r2SCAN predicts that NiPt (I41/amd) has a volume of 13 Å³ per atom. r2SCAN predicts that Nb7Ca9O24 (No. 2) has a density of 4.66 g/cm³, an energy above competing phases of 46 meV/atom, a cohesive energy of 6.42 eV/atom and a states at Fermi level of 0.12 per eV per atom. r2SCAN predicts that Rh2Fe4YLa2Si6 (No. 139) has a density of 6.36 g/cm³, a cohesive energy of 5.35 eV/atom and a states at Fermi level of 0.392 per eV per atom. r2SCAN gives OsRe2C (No. 186) a volume of 12 Å³ per atom. r2SCAN+rVV10 predicts that Si2CO6 (No. 63) has a volume of 14 Å³ per atom. revTPSS gives Ru3B4 (No. 194) a formation energy of -0.3 eV per atom. r2SCAN gives Sc2B (No. 187) a density of 3.25 g/cm³, an energy above competing phases of 15 meV/atom, a cohesive energy of 5.19 eV/atom and a states at Fermi level of 0.56 per eV per atom. r2SCAN+rVV10 predicts that Zr2SiSe6 (No. 14) has a density of 4.87 g/cm³, an energy above competing phases of 6 meV/atom and a cohesive energy of 4.87 eV/atom.